{"compound": "Ag₂In₂GeO₆", "space_group": "No. 12", "method": "DFT-r2SCAN", "volume per atom [Å3/atom]": 14.6}
{"compound": "TaVI6", "space_group": "P-31m", "method": "r2SCAN+U+rVV10", "volume per atom [Å3/atom]": 36.1}
{"compound": "Pd₂Au₃Bi₂", "space_group": "No. 2", "method": "DFT-r2SCAN", "volume per atom [Å3/atom]": 20.5}
{"compound": "Co₄GaSe₈", "space_group": "No. 216", "method": "DFT-r2SCAN", "volume per atom [Å3/atom]": 19.5}
{"compound": "Ca₂ScRh₇As₃", "space_group": "No. 119", "method": "DFT-r2SCAN", "volume per atom [Å3/atom]": 17.3}
{"compound": "C₁₅H₁₄AuCl₂NS₂", "space_group": "No. 15", "method": "r2SCAN+rVV10", "volume per atom [Å3/atom]": 11.2}
{"compound": "ordered HgBr₀.₅Cl₀.₅", "space_group": "No. 107", "method": "r2SCAN+rVV10", "volume per atom [Å3/atom]": 28.4}
{"compound": "FrVOF₃", "space_group": "No. 55", "method": "r2SCAN+U", "volume per atom [Å3/atom]": 17.9}
{"compound": "CrPt9Sb2", "space_group": "P4/mmm", "method": "DFT-r2SCAN", "volume per atom [Å3/atom]": 16.1}
{"compound": "La₄AsP₂O", "space_group": "No. 63", "method": "r2SCAN+rVV10", "volume per atom [Å3/atom]": 26.5}
{"compound": "Hf₃Au₄", "space_group": "No. 139", "method": "DFT-r2SCAN", "volume per atom [Å3/atom]": 18.9}
{"compound": "Sc₄Nb₂In₃C₃", "space_group": "No. 15", "method": "DFT-r2SCAN", "volume per atom [Å3/atom]": 17.4}